Calculated properties

| formula | space group | case | method | remark | mean electron mass [m_e] |
|---|---|---|---|---|---|
| K2S2O4ClF | Pm | under uniaxial strain of -1% in the [100] direction | LDA | doubtful: it relaxed to a cell whose proportions differ from the given one's by over 8% | 0.31 |
| Y2ScInN4 | R-3m | +1% biaxial strain in the (10-10) plane | PBE | doubtful | 0.40 |
| La2CrO6 | I-42m | - | PBE | doubtful | 1.56 |
| Zr2As2S | P63/mmc | - | PBE | - | 0.78 |
| GeBi2Sb2S7 | P3m1 | - | LDA | - | 0.20 |
| ordered Cd0.5Mg0.5O | R-3m | - | PW91 | - | 0.23 |
| Li2HfWO6 | R3 | cell parameters taken from Li2TiWO6 | optB88-vdW | doubtful | 1.56 |
| ordered W0.25Mo0.75S0.25Se1.75 | - | two-dimensional crystal, -2% in-plane biaxial strain | r²SCAN | doubtful | 0.63 |
| K2NiF4-type Sr2ZrO4 | - | (001) in-plane biaxial strain of +0.8% | r²SCAN | doubtful | 0.55 |
| ordered In0.5Ga0.5Te | - | two-dimensional crystal | LDA | doubtful | 0.12 |
| SnCdO2 | P4mm | - | LDA+U | - | 0.36 |
| ScGa2AlS6 | R3 | - | PBEsol | - | 0.52 |
| PbZnSSe | R3m | - | LDA | - | 0.27 |
| GeSb2Se2Te2 | - | two-dimensional crystal, in-plane uniaxial ε = +2%, ⊥ shortest lattice translation | LDA | doubtful: the gap is so narrow that the bands may be inverted | 0.10 |
| BaSrIn2O5 | Cc | - | PBE | - | 0.27 |
| AlB3N2As2 | Pmm2 | - | optB88-vdW | - | 0.53 |